DFT results

lone Pb atom on a free-standing graphene membrane with a divacancy, 4 of its perimeter carbon atoms being replaced by O; HSE06+rVV10 on r²SCAN+rVV10 geometries (remark: not checked against measurements; the highest hop lies on one face, not in the crossing); activation energy for penetration of the sheet from the site where it lands: 1.96 eV
single Y atom on unsupported 1H-phase MoSe2 monolayer with a pore left by removing one Mo and its full shell of six Se; HSE06+rVV10 on r²SCAN+rVV10 geometries (remark: not checked against measurements; the empty opening is metastable; leaving the opening costs more; this method shows no barrier at that structure); activation energy for penetration of the sheet from the site where it lands: -0.05 eV
one O atom on suspended monolayer graphene with a mono-F-terminated V6 vacancy (6 terminated rim atoms); RPBE-D3(0) on r²SCAN+rVV10 geometries (remark: r2SCAN+rVV10 missed the one such barrier measured; only between two bound sites, not for getting free; partly strain, at r2SCAN+rVV10's lattice constant); barrier to cross the sheet from the site where it first adsorbs: 0.79 eV
one Br atom on free-standing graphene with a divacancy whose 4 rim atoms each carry one H; RPBE-D3(0) on r²SCAN+rVV10 geometries (remark: r2SCAN+rVV10 missed the one such barrier measured; the atom probably desorbs more easily than it passes; partly strain, at r2SCAN+rVV10's lattice constant); barrier to cross the sheet from the site where it first adsorbs: 4.28 eV
Cs single atom on free-standing 1L h-BN with a four-atom vacancy cluster (one N plus three neighbours) terminated by 6 H, one per rim atom; r²SCAN+rVV10 (remark: not checked against measurements); activation energy for penetration of the sheet from the site where it lands: 2.67 eV
one Si atom on free-standing monolayer h-BN with a 21.8° tilt boundary of pentagons and heptagons, with B-B bonds, the relaxed defect's two sides differ, and one is called the upper; r²SCAN+rVV10 (remark: r2SCAN+rVV10 missed the one such barrier measured; bonds of the sheet break open; the atom probably desorbs more easily than it passes); penetration barrier from the landing site, approaching from above: 2.16 eV; barrier to pass through the sheet from where it lands, from below: 2.08 eV
one N atom on suspended single-layer hexagonal BN containing a one-ring (six-atom) vacancy with 6 edge atoms each passivated by a single H; HSE06-D3(BJ) on r²SCAN+rVV10 geometries (remark: r2SCAN+rVV10 missed the one such barrier measured; the atom probably desorbs more easily than it passes; assumes that the spin changes freely; changing places with one of the sheet's atoms may be far easier; partly strain, at r2SCAN+rVV10's lattice constant); barrier to cross the sheet from the site where it first adsorbs: 1.24 eV
single Hf atom on suspended single-layer 1H-MoTe2 with one V_Te in the top face; HSE06+rVV10 on r²SCAN+rVV10 geometries (remark: not checked against measurements; assumes that the spin changes freely; leaving the opening costs more); energy barrier for penetration through the sheet from above, measured from the landing site: 1.60 eV; penetration barrier from below, relative to the landing site: 1.74 eV
isolated Ta adatom on free-standing 1H-phase monolayer MoS2 with one S vacancy in the top surface, strained biaxially by +2% (tensile); rev-vdW-DF2 on r²SCAN+rVV10 geometries (remark: not checked against measurements; from below, a trap on the path costs more to leave; leaving the opening costs more); energy barrier for penetration through the sheet from above, measured from the landing site: 2.88 eV; penetration barrier from below, relative to the landing site: 1.52 eV
one Zr atom on substrate-free monolayer 1H-MoSe2 with a Mo-centred vacancy including three of its first-shell Se atoms (cut from the top face); HSE06+rVV10 on r²SCAN+rVV10 geometries (remark: not checked against measurements; leaving the opening costs more); energy barrier for penetration through the sheet from above, measured from the landing site: 1.12 eV; penetration barrier from below, relative to the landing site: 1.12 eV
lone Sr atom on a free-standing 1H-MoS2 sheet, one layer thick, with Nb substituting for one Mo; RPBE on r²SCAN+rVV10 geometries (remark: not checked against measurements); activation energy for penetration of the sheet from the site where it lands: 9.62 eV
single F atom on a pristine freestanding 1H-MoS2 monolayer; rev-vdW-DF2 on r²SCAN+rVV10 geometries (remark: r2SCAN+rVV10 missed the one such barrier measured; bonds of the sheet break open; the atom probably desorbs more easily than it passes; partly strain, at r2SCAN+rVV10's lattice constant); barrier to cross the sheet from the site where it first adsorbs: 3.13 eV
single Cd atom on freestanding monolayer 1H-MoTe2 with a V_Mo defect; RPBE on r²SCAN+rVV10 geometries (remark: not checked against measurements; a trap on the path costs more to leave; assumes that the spin changes freely); activation energy for penetration of the sheet from the site where it lands: 0.43 eV
one Se atom on freestanding h-BN monolayer with a V_B defect having its 3 rim sites occupied by substitutional O; r²SCAN+rVV10 (remark: r2SCAN+rVV10 missed the one such barrier measured; bonds of the sheet break open; the atom probably desorbs more easily than it passes); barrier to cross the sheet from the site where it first adsorbs: 3.57 eV
single V atom on S-deficient freestanding monolayer 1T-TiS2, with a closest pair of S atoms removed from the top and bottom surfaces; rev-vdW-DF2 on r²SCAN+rVV10 geometries (remark: not checked against measurements; the empty opening is metastable; assumes that the spin changes freely); activation energy for penetration of the sheet from the site where it lands: 0.90 eV
single Sc atom on freestanding 1H-MoSe2 monolayer with two adjacent Se column vacancies (four Se atoms missing); RPBE on r²SCAN+rVV10 geometries (remark: not checked against measurements; a trap on the path costs more to leave; assumes that the spin changes freely; leaving the opening costs more); activation energy for penetration of the sheet from the site where it lands: 1.03 eV
single Mn atom on freestanding 1H-MoSe2 monolayer with two adjacent Se column vacancies (four Se atoms missing); r²SCAN+rVV10 (remark: not checked against measurements; the path didn't fully converge; a trap on the path costs more to leave; assumes that the spin changes freely; leaving the opening costs more); activation energy for penetration of the sheet from the site where it lands: 0.31 eV
one H atom on free-standing monolayer 1H-WS2 with two S vacancies, one in each face and as close as they can be; r²SCAN+rVV10 (remark: r2SCAN+rVV10 missed the one such barrier measured; only between two bound sites, not for getting free; leaving the opening costs more); barrier to cross the sheet from the site where it first adsorbs: 0.58 eV
isolated In adatom on free-standing 1H-phase monolayer MoS2 with one S vacancy in the top surface, strained biaxially by +6% (tensile); r²SCAN+rVV10 (remark: not checked against measurements; assumes that the spin changes freely); energy barrier for penetration through the sheet from above, measured from the landing site: 3.31 eV; penetration barrier from below, relative to the landing site: 3.00 eV
one P atom on a free-standing hexagonal BN monolayer with one N atom and its three nearest neighbours removed and the 6 atoms at the pore edge replaced by O; r²SCAN+rVV10 (remark: r2SCAN+rVV10 missed the one such barrier measured; the atom probably desorbs more easily than it passes; assumes that the spin changes freely); barrier to cross the sheet from the site where it first adsorbs: 1.95 eV
single Pb atom on freestanding 1H-MoS2 monolayer with two adjacent S column vacancies (four S atoms missing); r²SCAN+rVV10 (remark: not checked against measurements); activation energy for penetration of the sheet from the site where it lands: 3.41 eV
one Si atom on free-standing monolayer 1H-WSe2 with two Se vacancies, one in each face and as close as they can be; RPBE-D3(0) on r²SCAN+rVV10 geometries (remark: r2SCAN+rVV10 missed the one such barrier measured; bonds of the sheet break open; only between two bound sites, not for getting free; leaving the opening costs more; partly strain, at r2SCAN+rVV10's lattice constant); barrier to cross the sheet from the site where it first adsorbs: 1.71 eV
single Nb atom on free-standing monolayer 1H-MoSe2 with one Se of the top layer substituted by O; rev-vdW-DF2 on r²SCAN+rVV10 geometries (remark: not checked against measurements; a trap on the path costs more to leave; from below, a trap on the path costs more to leave; the highest hop lies on one face, not in the crossing; assumes that the spin changes freely); energy barrier for penetration through the sheet from above, measured from the landing site: 0.96 eV; penetration barrier from below, relative to the landing site: 0.16 eV